DFT results

Task: estimate the DFT-PBEsol result for a bismuth-for-tin substitution in Pb5 S5 Se1 Sn1 (No. 156) (1 in 4) (remark: doubtful).
Answer: substitution energy 0.32 eV

Q: What does AM05 give for a copper-for-hafnium substitution in cotunnite HfO2 (No. 62) (1 in 16) (remark: doubtful: it includes the strain energy of another functional's geometry)?
A: The substitution energy is 11.75 eV.